Calculated properties

crystal & space group & system & functional & remark & result \\
\hline
rhenium-doped In$_2$O$_3$ (Ia-3) containing 9.5×10²⁰ cm⁻³ of substitutional Re_In (3.12% of that sublattice) & - & uncharged dopants in a regular array, each next to 6 oxygen atoms, r2SCAN lattice as before doping, point symmetry -3 at the dopant, SOC ignored & LAK on r²SCAN geometries & not checked against measurements & ε$_F$ − ε$_c$ for rigid undoped-host bands at matched electron concentration 1.172 eV; N(E$_F$) of the undoped host with rigid bands filled to the same electron concentration 1.6e+21 per eV per cm³ \\
metathesis reaction SnH$_2$Cl$_2$ + SiH$_4$ → SnH$_3$Cl + SiH$_3$Cl in the gas phase & - & - & transition-state theory with Eckart tunneling on ωB97M-V//ωB97X-D3(BJ) & not checked against measurements & log10 of the per-collision reaction probability at 100 °C in the high-pressure limit -22.9; log10 of the per-collision reaction probability at 200 °C in the high-pressure limit -18.9; log10 of the per-collision reaction probability at 300 °C in the high-pressure limit -16.2; log10 of the per-collision reaction probability at 400 °C in the high-pressure limit -14.3 \\
Ti2AlN & P63/mmc & Pd migration by the vacancy mechanism, on Al's site, paired with a vacancy of Al & PBEsol on r²SCAN geometries & not checked against measurements; activation energies built on it missed their lab check & migration energy in the (001) plane 0.81 eV; peak energy of the highest impurity–vacancy exchange step, measured from the most strongly bound impurity–vacancy pair 0.71 eV \\
α-cristobalite SiO$_2$(101) slab bearing 4.9 single silanols (≡Si-OH) per square nanometer of surface & - & band of the rock of CH3 bonded to C (mixed with the C-C stretch of CH3 bonded to C; the 3rd highest in wavenumber of 5 such; 6 modes per cell) at the reacting site after the step O-H* + Hf(OiPr)4 → O-Hf(OiPr)3* + iPrOH, computational cell 1.6 nm² in area & rev-vdW-DF2 & such values missed their lab check in r2SCAN+rVV10; the product may have lower forms & intensity-weighted ⟨ν̃_harm⟩ 905 cm^-1 \\
the gas-phase ligand exchange GeH4 + Al(N(CH3)2)3 → GeH3N(CH3)2 + AlH(N(CH3)2)2 & - & - & ωB97X-D3(BJ) & - & length of the reacting Ge–H bond in the first reactant 1.53 Å; BO_Mayer(Ge–H) of the reacting bond in reactant 1 0.96; Hirshfeld partial charge on the Ge atom of the first reactant 0.24 e; length of the aluminum–nitrogen bond that reacts in the second reactant 1.78 Å; Mayer bond order of the second reactant's reacting aluminum–nitrogen bond 1.11; Hirshfeld charge on Al in the second reactant 0.58 e \\
the gas-phase dissociation V(NtBu)Cl3 → VCl3 + NtBu & - & - & ωB97M-V//ωB97X-D3(BJ) & not checked against measurements; the double hybrid and the other functionals disagree & BDE(0 K) 3.45 eV \\
homogeneous gas reaction in which Ru(CH$_2$CHCHCH$_2$)(CO)$_2$ oxidatively adds CH$_3$CH$_2$I to afford Ru(CH$_2$CHCHCH$_2$)(C$_2$H$_5$)I(CO)$_2$ & - & - & transition-state theory with Eckart tunneling on ωB97M-V//ωB97X-D3(BJ) & this method missed its lab check on rates; may be far slower at low pressure; backside and radical paths weren't searched & log10 of the per-collision reaction probability at 100 °C in the high-pressure limit -15.1; log10 of the per-collision reaction probability at 200 °C in the high-pressure limit -13.3; log10 of the per-collision reaction probability at 300 °C in the high-pressure limit -12.1; log10 of the per-collision reaction probability at 400 °C in the high-pressure limit -11.2 \\
Si0.5Ge0.5(100)-(2×1), with one H on each dimer atom & - & etch step Cl2(g) → Cl (on a further Si) + Cl (on the site's neighbour Si), with the surface's Si-Si parted, and Si-H formed (the first reaction of Cl2 near the Si-Si back bond of (*GeH)(*Si)2SiH), near the site: one Si that starts bonded to Si at 2.35, Ge at 2.38, Ge at 2.40 and Ge at 2.41 Å, 1.22 nm² cell & r²SCAN+rVV10 & this method missed its lab check on barriers; another bond may react more easily; one random arrangement of the alloy; the path was followed in a higher electronic state & barrier height ΔE‡ above the adsorbed pre-reaction complex 0.19 eV; E$_{TS}$ (relative to separated reactants) -0.11 eV; reverse barrier from an intermediate 1.73 eV; E$_a$,overall (largest value of later-state energy minus earlier-state energy) 0.19 eV \\
CaSi & Cmcm & antisite disorder, long-range order parameter 0.75, where 1 is ordered and 0 random & DFT (PBEsol) & the lattice partly rebuilt itself on relaxing; a cell changed shape, which a film might not allow & d$_{min}$(Ca–Ca) 3.07 Å; smallest separation between any calcium atom and its nearest silicon neighbour 2.70 Å; d$_{min}$(Si–Si) 2.30 Å \\
gaseous WBr4I & - & - & ωB97M-V//ωB97X-D3(BJ) & - & ground-state spin multiplicity 2 \\
amorphous In-Ga-Zn oxide (In:Ga:Zn = 2:1:3) & - & In atom (bonded to 6 O; 3.93 Å from the defect) at an O vacancy (charge 0; the missing O was bonded to 2 In and 1 Zn; nearest metals In at 2.0 Å, Zn at 2.3 Å, In at 2.6 Å, Zn at 2.6 Å and In at 3.0 Å) & LAK on r²SCAN geometries & such values missed their lab check, which had only other elements; a learned potential made the glass; it may ionize in a larger cell & C_Q (e²qQ/h) of ¹¹⁵In 217 MHz \\
aqueous cleavage of the Si-O bond of Si(CH=CH2)(OH)2-OSiH3 (a cluster model of a low-k film or a silane's monolayer) by water (helped by H3PO4) & - & associative attack at 1 molar etchant, with 3 more water molecules included explicitly & PBE0-D3(BJ)/SMD//B3LYP-D4 & this method missed its lab check & ΔG(separated reactants → product complex) at 25 °C 25.4 kJ mol⁻¹ \\
first transition state in the aqueous cleavage of the Si-Si bond of SiF3-Si(SiH3)(GeH3)2 (a cluster model of SiGe) by HF2⁻ & - & 3 further explicit waters, etchant at 1 mol/L, associative path; at this point: Si-F forms & B3LYP-D4/C-PCM & - & Si–Si(leaving group) distance 2.319 Å; magnitude of the unstable-mode frequency 124 cm^-1; forming Si–F bond distance 2.328 Å; ∠(incoming group···central atom–leaving group) 77 degrees \\
tetragonal rutile SnO$_2$ & - & Nb$_\text{Sn}$-Ga$_\text{Sn}$ associate, charge +1, spin 1/2, about Cs symmetry, nucleus: Nb with 6 O at 1.86 to 2.09 Å, part of the defect, 4.81 Å from the atom with the most spin & DD-PBE0 on HSE06 geometries & transition-metal guests' couplings missed their lab check & isotropic HFCC of niobium-93 -0.31 MHz; dipolar ⁹³Nb hyperfine coupling T (A∥ = A$_{iso}$ + 2T) 0.15 MHz \\
an antiparallel bilayer of CdI2-type ZnCl2 sliding from AbC AcB to AbC BaC stacking & - & sites lettered from the bottom, anions in capitals & rev-vdW-DF2 & the same calculation in r2SCAN+rVV10 missed its lab check & shear DW width (FK model) 3.17 nm \\
NaCl-type MgO supercell (16 f.u.) with 2 Nb and 6 Li substituting for Mg & - & lowest arrangement found, stress-free, space group Fmmm, pseudocubic axes a ≤ b ≤ c & DFT (LDA) & the same calculation in PBEsol on the r2SCAN+rVV10 structure missed its lab check & clamped-ion permittivity ε$_∞$,a 3.69; optical dielectric constant along the b axis 3.64; cc component of the high-frequency dielectric tensor ε$_∞$ 3.64 \\
O in a subsurface interstice of the Mo/Si-terminated tetragonal MoSi$_2$(110) slab & - & least tightly bound of 5 adsorbed O per cell (9.3 per nm²), incorporated at its most favorable site 2.15 to 4.3 Å into the slab, with the others kept on the surface & rev-vdW-DF2 & - & signed vertical distance of O above the clean slab's top atoms -2.38 Å; O–Si nearest-neighbour distance 1.68 Å; d(O–O) to the nearest other atom of the adlayer 3.97 Å; Bader effective charge of O -1.56 e \\
ZnInGaO4 & R3m & Be on Zn's site, ordered model, neutral & PBEsol (partly with r²SCAN force constants) + T-matrix & not checked against measurements; the real, disordered material conducts heat much less well & lowest phonon scattering resonance frequency (sharp or broad) from phase-shift analysis 2.9 THz \\
M-phase (P21/c) Hf$_{0.5}$Zr$_{0.5}$O$_2$ ($\bar{1}$11) film with 6 layers of metal ions and vacuum on both sides & - & alternating Hf/Zr cation planes, unpassivated, 1 Be_Hf + 1 V_O per 44 Å² surface cell, dopants in the subsurface (second) cation layer & r²SCAN on r²SCAN+rVV10 geometries & not checked against measurements; includes a move of the O vacancy to the surface & solution energy per Be, taking up wurtzite BeO and giving off monoclinic HfO$_2$ 2.530 eV per Be; dopant-induced shift in the vacuum-level step ΔE$_{vac}$ (dopant side minus far side) -0.27 eV \\
aluminum interstitial in amorphous GeSe & - & defect charge +1, E$_F$ at mid-gap, mean over cells (lowest-energy site in each) & DFT (r2SCAN) & not checked against measurements; a learned potential made the glass & dissolution energy relative to bulk Al -1.07 eV; solution energy relative to a free Al atom -4.66 eV \\
alpha-GaN & - & Mg$_\text{Ga}$-F$_\text{N}$ associate, charge -1, atom: N with 3 Ga at 1.88 to 1.92 Å and 1 Mg at 2.02 Å, 2.0 Å from the defect & r²SCAN ΔSCF & such values missed their lab check & N 1s binding energy shift with respect to the pristine bulk -1.14 eV; N 1s initial-state CLS vs. defect-free bulk -1.30 eV; final-state contribution to the N 1s core-level shift relative to the perfect crystal 0.16 eV \\
AlN(0001) with 3/4 ML of F (1 ML = one per top-layer Al atom) & - & surface Al atom (bonded to 3 N, and to C of the adsorbate; 1.9 Å below the adsorbate-free surface's top heavy atom) beside intact adsorbed SiMe3(NMe2), surface concentration Γ = 1.00 nm⁻² & HSE06 ΔSCF on r²SCAN+rVV10 geometries & its lab check passed, but had no case like this; the slab has an unscreened polarization field; the slab's own field lowers the top's lines by roughly 0.55 eV against the substrate's; a bond of the surface opens & Al 2p3/2 chemical shift referenced to the substrate's own Al 2p3/2 line 0.33 eV \\
Sb_6 adsorbed on pristine rutile TiO$_2$(110) & - & lowest-lying isomer found, unreacted with the support & HSE06+D3(BJ)//r²SCAN+rVV10 & the same calculation in r2SCAN+rVV10 missed its lab check; the program warned about an electronic state; depends on the slab's thickness & average adatom–adatom binding energy per atom of the cluster, isolated-adatom reference (positive = attractive) 1.88 eV \\
Si–C bond cleavage in the low-k organosilicate cluster model Si(OSiH$_3$)(OH)$_2$–CH$_3$ by two HF molecules in aqueous solution & - & 3 further explicit waters, etchant at 1 mol/L, its parts already together, a second alternative to the lowest path found, dissociative path & r²SCAN-D4/SMD//B3LYP-D4 & this method missed its lab check; rough, as a constrained structure stands in for a saddle & Gibbs free energy of activation ΔG‡ at 25 °C for the greatest climb from the reactants or any previously reached minimum 157.2 kJ mol⁻¹ \\